{"formula": "In3Ga3Se5Te", "sg": "P3m1", "case": "neutral In antisite on the Ga site (site 1 of 3), 48-site supercell", "xc": "r²SCAN+D3(BJ)", "mean outward shift of the defect site's first shell of neighbours [Å]": 0.124, "largest shift of a host atom [Å]": 0.251}
{"formula": "ScTi2Al4", "sg": "I4/mmm", "case": "neutral Al antisite on the Ti site, 28-site supercell", "xc": "r2SCAN", "mean outward shift of the defect site's first shell of neighbours [Å]": 0.011, "largest shift of a host atom [Å]": 0.052}
{"formula": "La2Rh4AlGe3", "sg": "P-4m2", "case": "neutral Al vacancy defect, 40-site supercell", "xc": "r2SCAN", "mean outward shift of the defect site's first shell of neighbours [Å]": -0.085, "largest shift of a host atom [Å]": 0.087}
{"formula": "SrAg2SeTe", "sg": "P3m1", "case": "neutral Se antisite on the Ag site (next to 3 Ag, 3 Se and 1 Te), 30-site supercell", "xc": "r2SCAN", "mean outward shift of the defect site's first shell of neighbours [Å]": 0.127, "largest shift of a host atom [Å]": 0.754}